r²SCAN gives MgLa2 (1 0 0) in Cmcm (film thickness 5.7 Å) a work function of 2.90 eV.
HSE predicts that FeCo2Ni2 (1 1 0) in I4mm (film thickness 7.0 Å) (remark: doubtful) has a work function of 4.20 eV.
SG4 gives NiAgCu4Al2 (11-20) in R3m (film thickness 8.3 Å) a work function of 4.70 eV.
r²SCAN predicts that a (110) slab of MgScAu2 (roughly 9 angstroms thick) has a work function of 3.77 eV.
BEEF-vdW predicts that Fe2Pd3Ni (1 0 0) in C2/m (film thickness 3.9 Å) has a work function of 4.48 eV.
GGA-PBEsol gives IrIn2O6 (1 0 0) in Pnnm (film thickness 10.0 Å) a work function of 6.33 eV.
r²SCAN predicts that Ru4FeIr4 (1 0 1) in I4/mmm (film thickness 3.4 Å) (remark: doubtful) has a work function of 4.81 eV.
r²SCAN gives the (110) surface of CoCuAl2 in Fm-3m (4.1 Å film) a work function of 4.77 eV.
r²SCAN+SOC predicts that ordered Sn0.5Ge0.25Si0.25 (10-10) in P-3m1 (14.6 Å thick hydrogen-passivated film) has a work function of 4.19 eV.
r²SCAN+SOC predicts that Sc2W2C3 (0 0 1) in C2/m (film thickness 10.3 Å) has a work function of 4.37 eV.
HSE predicts that a (101) slab of LaSc5Zn4 (slab thickness of about 10 Å, indexed in the ordered cell, Sc atoms nearest the surface replaced with Zr) has a work function of 3.66 eV.
AM05 gives Pd2AsTe (0 1 0) in P2_1/c (film thickness 12.9 Å) a work function of 4.78 eV.
GGA-PBEsol gives the (110) surface of WPt4 in I4/m (13.2 Å film) a work function of 5.13 eV.
BEEF-vdW predicts that the (010) surface of YSc5S6 in C2/m (11.0 Å film) has a work function of 3.27 eV.
r²SCAN predicts that RuRhNi2 (1 0 0) in I-4m2 (film thickness 5.4 Å) has a work function of 4.94 eV.
r²SCAN predicts that the (11-20) surface of CoNi2Zn in R-3m (6.3 Å film) has a work function of 4.19 eV.
r²SCAN gives the (101) surface of NiCuIn4 in P4/mmm (10.7 Å film) a work function of 4.06 eV.
GGA-PBEsol predicts that Rh2PdSn (1 0 0) in I4/mmm (film thickness 8.1 Å) has a work function of 4.84 eV.
GGA-PBEsol predicts that YHfN2 (11-20) in R-3m (film thickness 8.2 Å) has a work function of 2.62 eV.
HSE gives Ti3Ag (1 0 0) in P4/nmm (film thickness 7.2 Å) (remark: doubtful: the cells may differ in a second way, such as a distortion that only some of them made, so their differences needn't come from the stated change) a work function of 3.46 eV.
GGA-PBEsol predicts that a (110) slab of Ru4CuAl5 (film thickness ~9 Å, {310}-oriented with respect to the parent cubic axes, Ni in place of the outermost Ru) has a work function of 4.37 eV.
LDA gives BaLa3 (1 1 0) in P4/mmm (film thickness 13.1 Å) a work function of 2.78 eV.
GGA-PBEsol predicts that ordered Hf0.5Zr0.5Ag (1 1 0) in P4mm (film thickness 9.7 Å) has a work function of 4.24 eV.
r²SCAN predicts that a (110) slab of ordered MgZr0.5Ti0.5 (roughly 8 angstroms thick) has a work function of 3.58 eV.
v2-sregTM gives Ir4Rh (1 1 0) in I4/m (film thickness 12.8 Å) a work function of 5.07 eV.
r²SCAN+SOC gives HfPdIn (10-10) in P-62m (film thickness 19.7 Å) a work function of 4.27 eV.
r²SCAN+SOC predicts that Pd3CuIn2 (1 1 0) in P4/mmm (film thickness 9.2 Å) has a work function of 4.61 eV.
BEEF-vdW predicts that TiFe2In (1 1 0) in P4/mmm (film thickness 6.4 Å) (remark: doubtful) has a work function of 4.63 eV.
GGA-PBEsol predicts that a (10-11) slab of LaCu2P2 (thickness ≈ 12 Å, indices referred to the ordered cell) has a work function of 4.06 eV.
r²SCAN gives the (110) surface of Y2SbTe in P4/mmm (15.3 Å film) a work function of 3.16 eV.
GGA-PBEsol gives La2Mn2CGe2 (0 1 0) in C2/m (film thickness 4.1 Å) a work function of 3.30 eV.
LDA gives AuAsTe (0 1 0) in Cm (film thickness 10.0 Å) a work function of 4.95 eV.